amorphous SiO2 with 4.1 OH per nm², band of the Si-O stretch of OH bonded to Si (the lower in wavenumber of 2 such; one mode per cell) at the reacting site after the step O-H* + SiMe3(NMe2) → O-SiMe2(NMe2)* + CH4, 1.5 nm² cell | PBEsol (remark: not checked against measurements; one small patch, and a learned potential made the glass; the product may have lower forms) | out-of-plane IR intensity per cell 0.3 km/mol
pristine Mo(110), band of the symmetric Mo-N stretch of N bonded to two C and two Mo (mixed with the motion of the slab's own bonds; one mode per cell) at the reacting site after the step SiMe3(NMe2) → SiMe3* + NMe2*, 1.1 nm² per periodic cell | rev-vdW-DF2 (remark: not checked against measurements; the product may have lower forms) | out-of-plane IR intensity per cell 0.8 km/mol
clean p(2×2)-reconstructed Ge(100) surface with asymmetric dimers, band of the umbrella of CH3 bonded to Si (3 modes per cell) at the reacting site after the step SiMe3(NMe2) → SiMe3* + NMe2*, 1.3 nm² per periodic cell | PBEsol (remark: not checked against measurements; the product may have lower forms) | out-of-plane IR intensity per cell 3.9 km/mol
Si(100)-(2×1) with 0.5 ML NH$_{2}$ and 0.5 ML H (one of each on every dimer, NH$_{2}$ all on one side of the row), band of the Hf-N stretch of NH bonded to Hf and Si (one mode per cell) at the reacting site after the step N-H* + HfCl4 → N-HfCl3* + HCl, 1.2 nm² per periodic cell | PBEsol (remark: not checked against measurements; the product may have lower forms; rough, from few k-points) | sum of the two in-plane components of the infrared intensity per cell 140 km/mol
AlN(10$\bar{1}$0) with all Al on-top sites singly occupied by OH and all N on-top sites by H, band of the Si-O stretch of O bonded to Al and Si (mixed with the Al-O stretch of O bonded to Al and Si; one mode per cell) at the reacting site after the step O-H* + SiMe3(NMe2) → O-SiMe3* + HNMe2, 0.9 nm² per periodic cell | PBEsol (remark: not checked against measurements; the product may have lower forms; rough, from few k-points) | sum of the two in-plane components of the infrared intensity per cell 6.2 km/mol
fluorinated hexagonal La2O3(0001), with 15.0 F per nm², band of the La-F stretch of F bonded to three La (mixed with the symmetric La-F stretch of F bonded to two La; antisymmetric La-F stretch of F bonded to three La; one mode per cell), 1.2 nm² per periodic cell | rev-vdW-DF2 (remark: not checked against measurements; one of several forms of this termination; less sure, as it couples to atoms that were held) | out-of-plane IR intensity per cell 9.4 km/mol
bare α-Al2O3(0001), band of the antisymmetric N-C stretch of CH3 bonded to N (the lower in wavenumber of 2 such; one mode per cell) at the reacting site after the step SiMe2(NMe2)2 → SiMe2(NMe2)* + NMe2*, 1.4 nm² cell | rev-vdW-DF2 (remark: not checked against measurements; other bonds also changed, which the equation doesn't show; the product may have lower forms) | out-of-plane IR intensity per cell 0.0 km/mol
amorphous InGaZnO$_{4}$ surface carrying 6.9 × 10¹⁴ OH/cm², band of the bend of OH bonded to two Zn (mixed with the bend of OH bonded to Ga and In; the lower in wavenumber of 2 such; one mode per cell) at the reacting site after the step O-H* + O-WF5* → (O)2WF4* + HF (earlier: WF6 binds at O-H and loses F as HF), 1.2 nm² per periodic cell | r2SCAN+rVV10 (remark: not checked against measurements; one small patch, and a learned potential made the glass; the product may have lower forms) | out-of-plane IR intensity per cell 0.4 km/mol
pristine Ru(0001), band of the C-N stretch of NH bonded to C and Ru (mixed with the bend of CH bonded to two C and Ru; one mode per cell) at the reacting site after the step aniline → NHPh* + H* (aniline dissociates at a bond to H), 1.0 nm² per periodic cell | rev-vdW-DF2 (remark: not checked against measurements; the product may have lower forms) | out-of-plane IR intensity per cell 1.2 km/mol
amorphous HfO2 with 6.7 OH per nm², band of the bend of OH bonded to two Hf (mixed with the Hf-O stretch of OH bonded to two Hf; symmetric Hf-O stretch of OH bonded to two Hf; the 6th highest in wavenumber of 7 such; one mode per cell) at the reacting site after the step O-HfCl3* + H2O → O-HfCl2(OH)* + HCl (earlier: HfCl4 binds at O-H and loses Cl as HCl), 1.2 nm² cell | PBEsol (remark: not checked against measurements; one small patch, and a learned potential made the glass; the product may have lower forms) | out-of-plane IR intensity per cell 6.3 km/mol
zincblende ZnS(110) surface with one H$_{2}$S adsorbed per surface Zn atom and 1/3 of the molecules dissociated to SH + H, band of the S-H stretch of weakly hydrogen-bonded SH bonded to three Zn (one mode per cell) at the reacting site before the step S-H* + HfCl4 → S-HfCl3* + HCl, 1.2 nm² per periodic cell | r2SCAN+rVV10 (remark: not checked against measurements) | out-of-plane IR intensity per cell 4.1 km/mol
amorphous Si3N4 with 4.3 NH2 and 4.3 NH per nm², band of the antisymmetric N-H stretch of weakly hydrogen-bonded NH2 bonded to Hf and Si (one mode per cell) at the reacting site after the step N-H* + HfCl4 → N-HfCl3* + HCl, 1.2 nm² cell | PBEsol (remark: not checked against measurements; one small patch, and a learned potential made the glass; the product may have lower forms) | out-of-plane IR intensity per cell 7.3 km/mol